Calculated properties

Td-niobium iridium tetratelluride (Pmn2$_1$), r2SCAN structure, axes a < b < c | PBEsol + Boltzmann transport with a constant mean free path (remark: not checked against measurements; without dispersion, so weakly bound layers or chains may lie too far apart) | three-axis-averaged transverse orbital Δρ/ρ(0) at Bℓ = 100 T nm (ℓ the mean free path): 4.0 % | three-axis-averaged transverse orbital Δρ/ρ(0) at Bℓ = 1000 T nm (ℓ the mean free path): 110 % | orbital LMR at B × MFP = 100 T nm (mean of three axes): 1.2 % | orbital LMR at B × MFP = 1000 T nm (mean of three axes): 11 %
Si–N bond cleavage by aqueous OH⁻ in the silicon nitride cluster model SiF$_3$-NH$_2$, 3 further explicit waters, etchant at 1 mol/L, associative path | LC-ωPBE-D3(BJ)/SMD//B3LYP-D4 (remark: this method missed its lab check) | ΔG(INT4) vs. separated reactants (adduct, 25 °C): -66.2 kJ/mol | free-energy difference at 25 °C (fifth transition state, with Si–N cleavage, minus separated reactants): -42.7 kJ/mol | ΔG(separated reactants → product complex) at 25 °C: -101.7 kJ/mol